RPBE on r²SCAN geometries predicts that Ru on Hf's site in amorphous Hf41Si11N48 (mean over sites) (remark: not checked against measurements; a learned potential made the glass; the electronic state varies in some hops; some hops don't start from their lowest state; sites were chosen for an easy hop of the host's atom) has a migration energy for exchange with a neighbouring Hf vacancy of 1.15 eV.